First-principles data

Q: What does PBEsol give for MgSi4 (space group I4/m)?
A: The ΔH_f is 0.19 eV atom⁻¹.

Task: estimate the PBEsol result for AuBeAs (space group P63mc).
Answer: ΔH_f -0.03 eV atom⁻¹

Q: What does TPSS give for SrAu2Sn2 (space group I4/mmm) (on the lattice of SrAu2Al2)?
A: The D(E) averaged from about 0.2 eV below to about 0.2 eV above E_F is 0.371 states/eV per atom.

As measured, unstrained In2Ge2O7 (C2/m) has a band gap of 4.43 eV.
Task: estimate the r2SCAN result for thortveitite-type In2Ge2O7 (space group C2/m) (+1% biaxial strain in the (001) plane).
Answer: computed lowest direct bandgap 2.656 eV

Task: estimate the r2SCAN result for TiMo2RuN4 (space group P-3m1).
Answer: unit cell dimension a 2.864 Å, unit cell dimension c 11.11 Å, density ρ 8.353 g/cm^3 and mean nearest-neighbor separation 2.142 Å

Experiment gives unstrained Nb3Sn (Pm-3n) a resistivity of 80 μΩ cm (273 K).
Task: estimate the PBEsol result for Nb3Sn (space group Pm-3n) (on the lattice of Mo3Sn) (remark: doubtful).
Answer: bulk resistivity at room temperature 126.3 μΩ cm

Q: What does PBEsol give for Ni2CuSi (space group I4/mmm)?
A: The D(E) averaged from about 0.2 eV below to about 0.2 eV above E_F is 0.487 states/eV per atom, the avg. Fermi velocity v_F is 5.285 10⁵ m/s, the shear modulus (VRH average) is 68.68 GPa, the VRH Young's modulus is 186.5 GPa, the elastic constant C11 is 274.0 GPa and the elastic constant C12 is 177.8 GPa.

Task: estimate the mBEEF result for MoCdInF6 (space group P312).
Answer: ΔH_f -2.32 eV atom⁻¹

Q: What does PBEsol give for VMn2 (space group C2/m) (on the lattice of VMo2) (remark: doubtful)?
A: The net magnetic moment μ is 1.25 μB per atom.

Task: estimate the HSE06 result for CsLi2TeBr (space group I4mm) (on the lattice of CsLi2TeCl).
Answer: computed E_g 3.53 eV

Task: estimate the LAK result for MgHfPtZn (space group F-43m).
Answer: D(E) averaged from about 0.2 eV below to about 0.2 eV above E_F 0.410 states/eV per atom and avg. Fermi velocity v_F 4.578 10⁵ m/s

Q: What does HSE06 give for ordered Mg0.4Hg0.6S0.8Te0.2 (space group R3m)?
A: The computed E_g is 0.44 eV.

Q: What does rev-vdW-DF2 give for AlSiS (space group R-3m)?
A: The ΔH_f is -0.67 eV atom⁻¹.

Task: estimate the PBEsol result for AuPbBi (space group F-43m) (on the lattice of AuSnBi).
Answer: lowest zone-centre optic mode frequency (negative when imaginary) 85.46 cm⁻¹

Task: estimate the PBEsol result for Ba3Sr3AsP2Br3 (space group Cm) (remark: doubtful).
Answer: hole conductivity effective mass (directional harmonic mean) 2.039 m_e

Task: estimate the PBEsol result for Mg3BN3 (space group P63/mmc) (remark: without LO-TO splitting).
Answer: ω_max(Γ) 1811 cm⁻¹